Simulation summary

We ran DFT-r2SCAN on Ge2SbGaTe5 (P3m1) and found that its density of states within about 0.2 eV of the Fermi level is 0.285 states/eV per atom.

We ran MACE-MPA-0 (machine-learned potential) on RhAl (Pm-3m) (cell parameters taken from RhIn) and found that its bulk modulus is 50 GPa.